Calculated properties

compound  case  method  remark  root-mean-square width of the entire electron spin resonance spectrum arising from indium, gallium and hydrogen hyperfine interactions [mT]  RMS field spread σ<sub>B</sub> of the whole In, Ga and H EPR hyperfine pattern about its center of gravity (largest single-nucleus contribution excluded) [mT]  normalized participation ratio of the spin density (~170-atom cell)
low-density amorphous InGaZnO<sub>4</sub> (4.75 g/cm³)  O vacancy (charge +1; the missing O was bonded to 1 In, 1 Ga and 1 Zn; nearest metals Zn at 1.9 Å, In at 2.1 Å, Ga at 2.1 Å, Ga at 3.1 Å and Zn at 3.7 Å)  LAK on r2SCAN geometries  not checked against measurements; a learned potential made the glass; this form is never the stable one in HSE06  487.0  5.7  0.033